When Ge3PbSi2 (I-4m2) is calculated with SevenNet-l3i5 (machine-learned potential), the modulus of rigidity (Hill average) is 24.13 GPa, the Young's modulus E in the Hill approximation is 64.66 GPa, the elastic stiffness coefficient c11 is 104.3 GPa, the elastic stiffness coefficient c12 is 46.05 GPa, the elastic stiffness coefficient c13 is 53.74 GPa and the elastic stiffness coefficient c33 is 89.71 GPa.